r2SCAN with spin–orbit coupling predicts that Cs6Po2O in P-3m1, no. 164 has a valence-band spin splitting of 0.00 meV, a VB spin-splitting coefficient α of 0.00 eV Å, a conduction-band spin splitting of 0.00 meV and a SOC-induced spin-splitting parameter α (conduction band) of 0.00 eV Å.
r2SCAN with spin–orbit coupling predicts that cadmium aluminum rhodium sulfide (CdAlRhS4) in P4_122, no. 91 has a valence-band spin splitting of 8 meV, a VB spin-splitting coefficient α of 0.11 eV Å and a conduction-band spin splitting of 9 meV.
r2SCAN with spin–orbit coupling gives LiPH2Se2 in C2/m, no. 12 a valence-band spin splitting of 0.00 meV, a VB spin-splitting coefficient α of 0.00 eV Å, a conduction-band spin splitting of 0.00 meV and a SOC-induced spin-splitting parameter α (conduction band) of 0.00 eV Å.
r2SCAN with spin–orbit coupling gives C8H15ClFNO4 in P-1 a valence-band spin splitting of 0.00 meV, a VB spin-splitting coefficient α of 0.00 eV Å, a conduction-band spin splitting of 0.00 meV and a SOC-induced spin-splitting parameter α (conduction band) of 0.00 eV Å.